Simulation summary

tetragonal P42/nmc Hf0.5Zr0.5O2 co-doped with La on 3.12% of cation sites and F on 1.56% of anion sites (stress-free, one quasi-random Zr16Hf15LaO63F cell) was studied in r2SCAN+rVV10, where its average QTAIM atomic charge of La equals 2.15 e, its average QTAIM atomic charge of Hf equals 2.74 e, its average QTAIM atomic charge of Zr equals 2.70 e, its average QTAIM atomic charge of O equals -1.36 e and its average QTAIM atomic charge of F equals -0.81 e. The band of the antisymmetric C-H stretch of CH3 bonded to Si (6 modes per cell) at the reacting site after the step C-H* + SiMe3(NMe2) → C-SiMe3* + HNMe2 on diamond(111), with one H on each top C atom (0.9 nm² cell) was studied in rev-vdW-DF2 (remark: the product may have lower forms), where its mean internuclear distance r of the bonds taking part in the stretch equals 1.103 Å.